Relaxed structures from a DFT study of Mn on B's site at the B core of the 30° Shockley partial in BP (F-43m)

They can include metastable forms and reference structures, such as a clean host or a free molecule. Learned potentials proposed many of the starting structures, and made any amorphous part.

The defect in the perfect supercell (B287MnP288, charge +2, net moment 4 μB), relaxed in r2SCAN:
576
Lattice="16.6672 -15.714 0 16.6672 15.714 0 0 0 12.8304" pbc="T T T"
P 16.667 -13.748 0
B 18.52 -13.095 0
P 12.963 -11.129 0
P 18.515 -11.132 0
B 14.815 -10.476 0
B 20.368 -10.478 0.001
P 9.26 -8.511 0
P 14.813 -8.511 0
P 20.36 -8.515 0.001
B 11.112 -7.858 0
B 16.665 -7.856 0
B 22.214 -7.855 0.007
P 11.111 -5.894 0
P 16.663 -5.893 0
P 22.196 -5.891 0.008
B 7.409 -5.239 0
B 12.962 -5.239 0
B 18.514 -5.236 0.001
B 24.05 -5.221 0.026
P 7.409 -3.276 0
P 12.963 -3.276 0
P 18.515 -3.272 0
P 24.066 -3.257 0.002
P 29.638 -3.258 0.004
B 3.707 -2.619 0
B 9.26 -2.622 0
B 14.814 -2.621 0
B 20.366 -2.616 0.001
B 25.92 -2.613 0.008
P 3.705 -0.656 0
P 9.26 -0.659 0
P 14.815 -0.657 0
P 20.368 -0.652 0
P 25.924 -0.637 0.003
P 31.486 -0.648 0.001
B 0.004 0.002 0
B 5.557 -0.004 0
B 11.111 -0.006 0
B 16.666 -0.001 0
B 22.22 0.003 0
B 27.779 0.002 0.001
P 5.553 1.96 0.001
P 11.113 1.957 0.001
P 16.669 1.963 0
P 22.221 1.967 0
P 27.779 1.97 0
B 7.407 2.61 0.001
B 12.964 2.61 0
B 18.519 2.619 0
B 24.073 2.621 0
B 29.632 2.62 0
P 7.397 4.573 0.003
P 12.972 4.573 0.006
P 18.522 4.583 0
P 24.075 4.586 0
B 9.259 5.211 -0.001
B 14.82 5.235 0
B 20.372 5.239 0
B 25.927 5.238 0
P 9.231 7.17 0.047
P 14.83 7.198 0.005
P 20.374 7.202 0
B 11.14 7.82 0.049
B 16.677 7.859 0.001
B 22.225 7.857 0
P 16.677 9.822 0.001
P 22.226 9.821 0
B 13 10.492 0.004
B 18.526 10.478 0
P 18.523 12.441 0
B 14.823 13.101 0.001
P 11.192 9.82 0.134
B 15.742 -13.094 1.604
P 15.74 -11.13 1.604
P 21.292 -11.134 1.605
B 12.038 -10.475 1.604
B 17.592 -10.476 1.604
P 12.037 -8.511 1.604
P 17.588 -8.512 1.604
P 23.136 -8.516 1.61
B 8.335 -7.857 1.603
B 13.889 -7.857 1.604
B 19.44 -7.856 1.606
B 24.986 -7.85 1.624
P 8.335 -5.894 1.603
P 13.887 -5.893 1.604
P 19.434 -5.892 1.606
P 24.993 -5.888 1.612
B 10.186 -5.24 1.603
B 15.739 -5.238 1.604
B 21.283 -5.233 1.612
B 26.839 -5.221 1.631
P 4.632 -3.274 1.604
P 10.186 -3.276 1.604
P 15.739 -3.275 1.604
P 21.29 -3.269 1.605
P 26.854 -3.257 1.609
B 6.483 -2.621 1.604
B 12.037 -2.622 1.604
B 17.59 -2.618 1.604
B 23.142 -2.612 1.607
B 28.707 -2.613 1.606
P 0.929 -0.653 1.604
P 6.482 -0.658 1.604
P 12.038 -0.658 1.604
P 17.592 -0.655 1.604
P 23.145 -0.648 1.605
P 28.707 -0.648 1.606
B 2.78 0 1.604
B 8.334 -0.005 1.604
B 13.889 -0.004 1.604
B 19.443 0.001 1.604
B 24.996 0.008 1.608
B 30.559 0.003 1.604
P 2.777 1.963 1.604
P 8.332 1.958 1.605
P 13.892 1.959 1.605
P 19.445 1.965 1.604
P 25 1.972 1.604
P 30.557 1.967 1.604
B 4.629 2.616 1.604
B 10.185 2.609 1.604
B 15.742 2.617 1.604
B 21.296 2.621 1.604
B 26.852 2.621 1.604
P 10.187 4.572 1.612
P 15.746 4.58 1.605
P 21.298 4.584 1.604
P 26.853 4.586 1.604
B 6.478 5.235 1.607
B 12.041 5.219 1.609
B 17.596 5.238 1.604
B 23.149 5.239 1.604
P 12.061 7.175 1.639
P 17.6 7.201 1.605
P 23.15 7.203 1.603
B 13.9 7.859 1.604
B 19.449 7.858 1.604
P 13.911 9.823 1.618
P 19.45 9.822 1.604
B 15.757 10.48 1.607
B 21.301 10.476 1.604
P 15.748 12.444 1.605
B 17.599 13.097 1.604
P 16.667 -13.749 3.208
B 18.519 -13.095 3.208
P 12.963 -11.129 3.208
P 18.516 -11.132 3.208
B 14.815 -10.475 3.208
B 20.368 -10.476 3.208
P 9.26 -8.511 3.207
P 14.813 -8.512 3.207
P 20.364 -8.513 3.209
B 11.112 -7.857 3.207
B 16.665 -7.856 3.208
B 22.215 -7.855 3.211
P 11.111 -5.894 3.207
P 16.662 -5.893 3.208
P 22.215 -5.891 3.21
B 7.409 -5.239 3.207
B 12.962 -5.239 3.207
B 18.513 -5.236 3.209
B 24.066 -5.232 3.212
P 7.409 -3.275 3.207
P 12.963 -3.275 3.207
P 18.515 -3.272 3.208
P 24.071 -3.267 3.208
P 29.635 -3.268 3.209
B 3.707 -2.619 3.208
B 9.26 -2.622 3.207
B 14.814 -2.621 3.207
B 20.366 -2.616 3.209
B 25.923 -2.611 3.211
P 3.705 -0.655 3.208
P 9.26 -0.659 3.208
P 14.815 -0.657 3.207
P 20.368 -0.652 3.208
P 31.485 -0.652 3.208
P 25.925 -0.647 3.209
B 0.002 0.001 3.208
B 5.557 -0.002 3.208
B 11.111 -0.005 3.208
B 16.666 -0.001 3.208
B 22.219 0.004 3.209
B 27.778 0.004 3.208
P 5.554 1.961 3.208
P 11.112 1.958 3.209
P 16.669 1.962 3.208
P 22.222 1.968 3.208
P 27.779 1.968 3.208
B 7.407 2.615 3.208
B 12.964 2.61 3.209
B 18.519 2.619 3.207
B 24.073 2.623 3.209
B 29.631 2.621 3.208
P 7.404 4.578 3.209
P 12.971 4.572 3.214
P 18.522 4.583 3.207
P 24.075 4.586 3.207
B 9.256 5.234 3.21
B 14.818 5.235 3.208
B 20.372 5.239 3.207
B 25.927 5.239 3.208
P 9.257 7.197 3.216
P 14.824 7.199 3.212
P 20.374 7.202 3.207
B 11.107 7.859 3.213
B 16.673 7.858 3.208
B 22.225 7.857 3.207
P 11.117 9.823 3.224
P 16.677 9.822 3.211
P 22.226 9.821 3.207
B 12.967 10.481 3.209
B 18.526 10.478 3.208
P 18.523 12.441 3.208
B 14.819 13.098 3.208
B 15.742 -13.094 4.811
P 15.74 -11.13 4.811
P 21.294 -11.133 4.811
B 12.037 -10.475 4.811
B 17.592 -10.476 4.811
P 12.037 -8.511 4.811
P 17.589 -8.512 4.811
P 23.143 -8.514 4.811
B 8.335 -7.857 4.811
B 13.888 -7.857 4.811
B 19.44 -7.856 4.811
B 24.993 -7.854 4.811
P 8.335 -5.893 4.811
P 13.887 -5.893 4.811
P 19.439 -5.892 4.811
P 24.996 -5.89 4.811
B 10.186 -5.239 4.811
B 15.738 -5.238 4.811
B 21.29 -5.234 4.811
B 26.846 -5.231 4.811
P 4.632 -3.274 4.811
P 10.186 -3.276 4.811
P 15.739 -3.274 4.811
P 21.292 -3.27 4.811
P 26.853 -3.266 4.811
B 6.484 -2.621 4.811
B 12.037 -2.622 4.811
B 17.59 -2.618 4.811
B 23.144 -2.615 4.811
B 28.705 -2.615 4.811
P 0.928 -0.654 4.811
P 6.482 -0.657 4.811
P 12.038 -0.658 4.811
P 17.591 -0.654 4.811
P 23.146 -0.65 4.811
P 28.706 -0.65 4.811
B 2.78 0 4.811
B 8.334 -0.003 4.811
B 13.889 -0.005 4.811
B 19.442 0.002 4.811
B 24.998 0.005 4.811
B 30.558 0.002 4.811
P 2.777 1.963 4.811
P 8.333 1.96 4.811
P 13.893 1.958 4.811
P 19.445 1.965 4.811
P 25 1.969 4.811
P 30.557 1.967 4.811
B 4.629 2.617 4.811
B 10.185 2.614 4.811
B 15.742 2.616 4.811
B 21.296 2.621 4.811
B 26.852 2.621 4.811
P 10.185 4.577 4.811
P 15.747 4.58 4.811
P 21.298 4.585 4.811
P 26.853 4.585 4.811
B 6.478 5.237 4.811
B 12.037 5.232 4.811
B 17.596 5.238 4.811
B 23.149 5.24 4.811
P 12.044 7.196 4.811
P 17.598 7.201 4.811
P 23.151 7.203 4.811
B 13.892 7.859 4.811
B 19.449 7.858 4.811
P 13.897 9.823 4.811
P 19.451 9.821 4.811
B 15.748 10.479 4.811
B 21.301 10.476 4.811
P 15.746 12.443 4.811
B 17.597 13.097 4.811
P 16.667 -13.749 6.415
B 18.519 -13.095 6.415
P 12.963 -11.129 6.415
P 18.516 -11.132 6.415
B 14.815 -10.475 6.415
B 20.368 -10.476 6.414
P 9.26 -8.511 6.415
P 14.813 -8.512 6.415
P 20.364 -8.513 6.414
B 11.112 -7.857 6.415
B 16.665 -7.856 6.415
B 22.215 -7.855 6.411
P 11.111 -5.894 6.415
P 16.662 -5.893 6.415
P 22.215 -5.891 6.413
B 7.41 -5.239 6.415
B 12.962 -5.239 6.415
B 18.513 -5.236 6.413
B 24.066 -5.232 6.41
P 7.409 -3.275 6.415
P 12.963 -3.275 6.415
P 18.515 -3.272 6.415
P 24.071 -3.267 6.414
P 29.635 -3.268 6.413
B 3.707 -2.619 6.415
B 9.26 -2.622 6.415
B 14.814 -2.621 6.415
B 20.366 -2.616 6.414
B 25.923 -2.611 6.412
P 3.705 -0.655 6.415
P 9.26 -0.658 6.415
P 14.815 -0.657 6.415
P 20.368 -0.652 6.415
P 31.485 -0.652 6.414
P 25.925 -0.647 6.413
B 0.002 0.001 6.415
B 5.557 -0.002 6.415
B 11.111 -0.005 6.415
B 16.666 -0.001 6.415
B 22.219 0.004 6.414
B 27.778 0.004 6.414
P 5.554 1.961 6.414
P 11.112 1.958 6.414
P 16.669 1.962 6.415
P 22.222 1.968 6.415
P 27.779 1.968 6.414
B 7.407 2.615 6.415
B 12.964 2.61 6.414
B 18.519 2.619 6.415
B 24.073 2.623 6.414
B 29.631 2.621 6.415
P 7.404 4.578 6.413
P 12.971 4.572 6.409
P 18.522 4.583 6.415
P 24.075 4.586 6.415
B 9.256 5.234 6.413
B 14.818 5.235 6.414
B 20.372 5.239 6.415
B 25.927 5.239 6.415
P 9.257 7.197 6.406
P 14.824 7.199 6.41
P 20.374 7.202 6.415
B 11.107 7.859 6.409
B 16.673 7.858 6.415
B 22.225 7.857 6.415
P 11.117 9.823 6.399
P 16.677 9.822 6.412
P 22.226 9.821 6.415
B 12.967 10.481 6.413
B 18.526 10.478 6.414
P 18.523 12.441 6.414
B 14.819 13.098 6.414
B 15.742 -13.094 8.018
P 15.74 -11.13 8.018
P 21.292 -11.134 8.017
B 12.038 -10.475 8.018
B 17.592 -10.476 8.018
P 12.037 -8.511 8.019
P 17.588 -8.512 8.018
P 23.136 -8.516 8.012
B 8.335 -7.857 8.019
B 13.889 -7.857 8.019
B 19.44 -7.856 8.016
B 24.986 -7.85 7.999
P 8.335 -5.893 8.019
P 13.887 -5.893 8.019
P 19.434 -5.892 8.017
P 24.993 -5.888 8.01
B 10.186 -5.24 8.019
B 15.739 -5.238 8.018
B 21.283 -5.233 8.011
B 26.839 -5.221 7.991
P 4.632 -3.274 8.018
P 10.186 -3.276 8.019
P 15.739 -3.274 8.019
P 21.29 -3.269 8.017
P 26.854 -3.257 8.013
B 6.484 -2.621 8.019
B 12.037 -2.622 8.019
B 17.59 -2.618 8.018
B 23.142 -2.612 8.015
B 28.707 -2.613 8.016
P 0.929 -0.653 8.018
P 6.482 -0.658 8.018
P 12.038 -0.659 8.019
P 17.592 -0.655 8.019
P 23.145 -0.647 8.017
P 28.707 -0.648 8.017
B 2.78 0 8.018
B 8.334 -0.005 8.018
B 13.889 -0.004 8.019
B 19.443 0.001 8.018
B 24.996 0.008 8.014
B 30.559 0.003 8.018
P 2.777 1.963 8.018
P 8.332 1.958 8.017
P 13.892 1.959 8.018
P 19.445 1.965 8.019
P 25 1.972 8.018
P 30.557 1.967 8.018
B 4.629 2.617 8.018
B 10.185 2.609 8.018
B 15.742 2.617 8.019
B 21.296 2.621 8.018
B 26.852 2.621 8.018
P 10.187 4.572 8.011
P 15.746 4.58 8.018
P 21.298 4.584 8.019
P 26.853 4.586 8.018
B 6.478 5.235 8.016
B 12.041 5.219 8.013
B 17.596 5.238 8.018
B 23.149 5.239 8.019
P 12.061 7.175 7.983
P 17.6 7.201 8.018
P 23.15 7.203 8.019
B 13.9 7.859 8.018
B 19.449 7.858 8.018
P 13.911 9.823 8.004
P 19.45 9.822 8.018
B 15.757 10.48 8.015
B 21.301 10.476 8.019
P 15.748 12.444 8.017
B 17.599 13.097 8.018
P 11.193 9.82 9.488
P 16.667 -13.748 9.622
B 18.52 -13.095 9.622
P 12.963 -11.129 9.622
P 18.515 -11.132 9.622
B 14.815 -10.475 9.622
B 20.368 -10.478 9.621
P 9.26 -8.511 9.623
P 14.813 -8.511 9.623
P 20.36 -8.515 9.621
B 11.112 -7.858 9.623
B 16.665 -7.856 9.622
B 22.214 -7.855 9.615
P 11.111 -5.894 9.623
P 16.663 -5.893 9.622
P 22.196 -5.891 9.615
B 7.409 -5.239 9.623
B 12.962 -5.239 9.623
B 18.514 -5.236 9.622
B 24.05 -5.221 9.596
P 7.409 -3.275 9.622
P 12.963 -3.276 9.623
P 18.515 -3.272 9.622
P 24.066 -3.257 9.62
P 29.638 -3.258 9.618
B 3.707 -2.619 9.622
B 9.26 -2.622 9.623
B 14.814 -2.621 9.623
B 20.366 -2.616 9.622
B 25.92 -2.613 9.615
P 3.705 -0.656 9.622
P 9.26 -0.659 9.622
P 14.815 -0.657 9.623
P 20.368 -0.652 9.622
P 25.924 -0.637 9.619
P 31.486 -0.649 9.621
B 0.004 0.002 9.622
B 5.557 -0.003 9.622
B 11.111 -0.006 9.623
B 16.666 -0.001 9.623
B 22.22 0.003 9.622
B 27.779 0.002 9.621
P 5.553 1.96 9.622
P 11.113 1.957 9.621
P 16.669 1.963 9.623
P 22.221 1.967 9.622
P 27.779 1.97 9.622
B 7.407 2.61 9.622
B 12.964 2.61 9.623
B 18.519 2.619 9.623
B 24.073 2.621 9.622
B 29.632 2.621 9.622
P 7.397 4.573 9.62
P 12.972 4.573 9.617
P 18.522 4.583 9.622
P 24.075 4.586 9.623
B 9.259 5.211 9.623
B 14.82 5.235 9.623
B 20.372 5.239 9.622
B 25.927 5.238 9.623
P 9.231 7.17 9.576
P 14.83 7.198 9.618
P 20.374 7.202 9.622
B 11.14 7.82 9.574
B 16.677 7.859 9.622
B 22.225 7.857 9.623
P 16.677 9.822 9.621
P 22.226 9.821 9.623
B 13 10.492 9.618
B 18.526 10.478 9.622
P 18.523 12.441 9.622
B 14.823 13.101 9.621
B 15.744 -13.093 11.226
P 15.74 -11.129 11.226
P 21.284 -11.139 11.226
B 12.038 -10.476 11.226
B 17.593 -10.475 11.226
P 12.037 -8.511 11.226
P 17.588 -8.512 11.226
P 23.102 -8.538 11.226
B 8.335 -7.858 11.226
B 13.889 -7.857 11.226
B 19.441 -7.855 11.226
B 24.942 -7.893 11.226
P 8.335 -5.893 11.226
P 13.887 -5.893 11.226
P 19.436 -5.891 11.226
P 24.839 -5.893 11.226
B 10.186 -5.24 11.226
B 15.739 -5.238 11.226
B 21.288 -5.233 11.226
P 4.632 -3.274 11.226
P 10.186 -3.276 11.226
P 15.739 -3.275 11.226
P 21.29 -3.269 11.226
P 26.852 -3.168 11.227
B 6.484 -2.621 11.226
B 12.037 -2.622 11.226
B 17.59 -2.619 11.226
B 23.142 -2.613 11.226
B 28.715 -2.614 11.226
P 0.928 -0.653 11.226
P 6.482 -0.658 11.226
P 12.038 -0.659 11.226
P 17.592 -0.655 11.226
P 23.144 -0.648 11.226
P 28.709 -0.638 11.226
B 2.78 -0.001 11.226
B 8.334 -0.006 11.226
B 13.889 -0.004 11.226
B 19.443 0.001 11.226
B 24.998 0.002 11.226
B 30.564 0.007 11.226
P 2.775 1.962 11.226
P 8.332 1.957 11.226
P 13.892 1.959 11.226
P 19.445 1.965 11.226
P 25 1.97 11.226
P 30.558 1.971 11.226
B 4.628 2.612 11.226
B 10.185 2.607 11.226
B 15.742 2.616 11.226
B 21.296 2.621 11.226
B 26.853 2.619 11.226
P 10.186 4.569 11.226
P 15.747 4.58 11.226
P 21.298 4.584 11.226
P 26.853 4.585 11.226
B 6.473 5.22 11.226
B 12.038 5.211 11.226
B 17.596 5.238 11.226
B 23.149 5.239 11.226
P 12.094 7.17 11.226
P 17.6 7.201 11.226
P 23.15 7.203 11.226
B 13.916 7.864 11.226
B 19.45 7.858 11.226
Mn 10.183 8.896 11.226
P 13.905 9.826 11.226
P 19.45 9.822 11.226
B 15.753 10.48 11.226
B 21.301 10.476 11.226
P 15.746 12.445 11.226
B 17.598 13.097 11.226
